Calculated properties

Within DFT-PBEsol, Pb_{Al} (site 3 of 4) in ordered Ga0.375Al0.625As (space group Cm) (1-in-20 replacement) is found to have a computed widest gap in the density of states around EF of 0.858 eV and a computed gap between the highest occupied and lowest unoccupied levels of 0.000 eV.
the arsenopyrite-type FeAsTe(010) surface (6.0 Å thick film) was studied in DFT-r2SCAN, where its ionization potential equals 5.17 eV.
Within DFT (LDA), CdI2-type HfTe2 is found to have a density of states within about 0.4 eV of the Fermi energy of 0.281 states/eV per atom.
CaPtGa (space group P-6m2) was studied in DFT-r2SCAN, where its E_form equals -0.92 eV per atom.
Within r2SCAN+rVV10, a two-dimensional crystal of PtCoSe4 (space group P2/m) (3L) is found to have a work function of 5.77 eV.
Within HISS, La_{W} (12-fold site) in A15 W (3.12% La doping) is found to have a density of states within about 0.4 eV of the Fermi energy of 0.416 states/eV per atom.
Al4NP3 (space group Amm2) was studied in DFT-HSE06, where its computed widest gap in the density of states around EF equals 0.439 eV and its computed gap between the highest occupied and lowest unoccupied levels equals 0.439 eV.
A two-dimensional crystal of CoAsO4 (space group C2/m) (4L) was studied in HSE06+D3, where its computed min. direct gap equals 4.466 eV.
Va_{Te}^× in LaCsTe2 (space group R-3m) (supercell size: 28 atoms) was studied in M06-SX (remark: doubtful: a hybrid seldom loses a moment, so this one has probably kept a false state from its start), where its computed widest gap in the density of states around EF equals 2.445 eV, its total magnetic moment per cell equals 0.000 μB and its maximum site-projected spin moment equals 0.001 μB.
Within DFT-HSE06, the TiSrO3(11-20) surface (space group R-3) (5.4 Å thick film) is found to have an E_vac − E_CBM of 1.52 eV. When TiSrO3 (Pm-3m) is measured, the electron affinity is 3.9 eV.
Within DFT-r2SCAN, TaVC2 (space group C2/m) is found to have a shortest interatomic distance of 2.074 angstrom.
W_{Ge} in Bi2Ge3O9 (space group P63/m) (1-in-6 replacement) was studied in DFT-HSE06, where its computed widest gap in the density of states around EF equals 2.941 eV and its computed gap between the highest occupied and lowest unoccupied levels equals 2.941 eV.
Within DFT-r2SCAN, Ga_{As} in Ni2As (space group Fm-3m) (12.5% Ga doping) is found to have a density of states within about 0.4 eV of the Fermi energy of 0.763 states/eV per atom.
Within DFT-HSE06, the (11-20) surface of RhPtCu2 (space group R3m) (5.3 Å film) is found to have a work function of 4.88 eV.
Within DFT (LDA), a slab cut parallel to the (111) plane of ordered Mg2Si0.25Sn0.75 (thickness ≈ 12 Å, Zn substituted for the outermost Mg) is found to have a work function of 4.75 eV.
Sc_{Hf} in Pd9MnHf2 (space group P4/mmm) (1-in-4 replacement) was studied in DFT-r2SCAN, where its density of states within about 0.4 eV of the Fermi energy equals 0.547 states/eV per atom, its spin polarisation of the electronic states near the Fermi level equals -0.08 %, its total magnetic moment per cell equals 9.195 μB and its maximum site-projected spin moment equals 4.351 μB.
Within PBEsol+DMFT, Sb_{Ti} (site 1 of 2) in Ti3Cu2O8 (space group C2/m) (1-in-6 replacement) (remark: not the ground state; doubtful: the run may have ended in a false, metastable or unconverged electronic or spin state) is found to have a largest persistent d-electron local moment in the paramagnet of 0.945 μB and a largest instantaneous d-electron local moment of 0.989 μB.
Fe2Y3Ge7 (space group P2/m) was studied in HISS, where its density of states within about 0.4 eV of the Fermi energy equals 0.410 states/eV per atom.
ordered ZrIrSi0.5Ge0.5 (space group Pmn21) was studied in mBEEF, where its volume per atom equals 16.0 Å3/atom.
A neutral Y vacancy (14-fold site) in Y4Co4Ga (space group C2/m) (27-atom cell) was studied in DFT-PBEsol, where its density of states within about 0.4 eV of the Fermi energy equals 1.010 states/eV per atom, its spin polarisation of the electronic states near the Fermi level equals -8.43 %, its total magnetic moment per cell equals 2.415 μB and its maximum site-projected spin moment equals 0.576 μB.
Cr6MgP4 (space group P-6m2) was studied in DFT-HSE06, where its density of states within about 0.4 eV of the Fermi energy equals 0.331 states/eV per atom, its spin polarisation of the electronic states near the Fermi level equals -2.60 % and its maximum site-projected spin moment equals 1.879 μB.
Va_{Pd}^× in SnPd4BaP2 (space group P4/mmm) (32-atom supercell, referenced to the pure elements) was studied in r2SCAN+SOC (remark: doubtful: it includes the strain energy of another functional's geometry), where its formation energy equals 1.36 eV.
Within r2SCAN0, Se_{I} (site 3 of 4) in I (space group C2) (1-in-24 replacement) is found to have a computed gap between the highest occupied and lowest unoccupied levels of 1.719 eV, a total magnetic moment per cell of 1 μB and a maximum site-projected spin moment of 0.544 μB.
Within TASK, the PdLaMgSi2(100) surface (space group I-4m2) (8.3 Å thick film) is found to have a density of states within about 0.2 eV of the Fermi energy of 0.411 states/eV per atom.